{"formula": "In₂ScGaZn₂O₈", "sg": "No. 6", "xc": "r2SCAN", "remark": "doubtful: it includes the strain energy of another functional's geometry", "mixing energy relative to InGaZnO₄ and InScZnO₄ in the R3m structure [meV per atom]": 0.757}